Simulation summary

Q: What does DFT (r2SCAN) give for S in an interstitial position (Sᵢ) in rhodium (Fm-3m, no. 225) (lowest-energy site, S coordinated by 6 Rh)?
A: The closest S-Rh contact is 2.14 angstrom and the d(S–nearest ideal Rh site) is 1.90 angstrom.